monoclinic Ag3SiH2I3 (P2_1/m), carriers: holes
functional: HSE06 hybrid DFT
smallest principal hole effective mass (HSE06): 0.38 mₑ
HSE06 hole effective mass along the heaviest direction: 2.18 mₑ
assured m*_DOS,h (HSE06): 0.98 mₑ
HSE06 hole complexity factor: 1.3
assured p-type complexity factor at the HSE06 level: 1.3
minimum vertical separation between the two highest valence bands near the VBM (HSE06): 0.24 eV

orthorhombic CdSiN2 (Pna2_1), carriers: holes
functional: HSE06 hybrid DFT
smallest principal hole effective mass (HSE06): 0.56 mₑ
HSE06 hole effective mass along the heaviest direction: 2.35 mₑ
assured m*_DOS,h (HSE06): 2.05 mₑ
HSE06 hole complexity factor: 2.7
assured p-type complexity factor at the HSE06 level: 2.7
minimum vertical separation between the two highest valence bands near the VBM (HSE06): 0.00 eV

monoclinic MgZnBe2Se4 (Pc), carriers: holes
functional: HSE06 hybrid DFT
smallest principal hole effective mass (HSE06): 0.60 mₑ
HSE06 hole effective mass along the heaviest direction: 1.22 mₑ
assured m*_DOS,h (HSE06): 0.78 mₑ
HSE06 hole complexity factor: 0.9
assured p-type complexity factor at the HSE06 level: 0.9
minimum vertical separation between the two highest valence bands near the VBM (HSE06): 0.03 eV

monoclinic Al2Se3 (Cc), carriers: holes
functional: HSE06 hybrid DFT
smallest principal hole effective mass (HSE06): 0.60 mₑ
HSE06 hole effective mass along the heaviest direction: 5.93 mₑ
assured m*_DOS,h (HSE06): 1.97 mₑ
HSE06 hole complexity factor: 2.4
assured p-type complexity factor at the HSE06 level: 1.2
minimum vertical separation between the two highest valence bands near the VBM (HSE06): 0.16 eV

monoclinic MgPH (C2), carriers: holes
functional: HSE06 hybrid DFT
smallest principal hole effective mass (HSE06): 0.40 mₑ
HSE06 hole effective mass along the heaviest direction: 15.19 mₑ
assured m*_DOS,h (HSE06): 2.43 mₑ
HSE06 hole complexity factor: 4.3
assured p-type complexity factor at the HSE06 level: 2.2
minimum vertical separation between the two highest valence bands near the VBM (HSE06): 0.02 eV

BaAgCuGeS4 (C2), carriers: holes
functional: HSE06 hybrid DFT
smallest principal hole effective mass (HSE06): 0.50 mₑ
HSE06 hole effective mass along the heaviest direction: 0.79 mₑ
assured m*_DOS,h (HSE06): 0.63 mₑ
HSE06 hole complexity factor: 1.0
assured p-type complexity factor at the HSE06 level: 1.0
minimum vertical separation between the two highest valence bands near the VBM (HSE06): 1.28 eV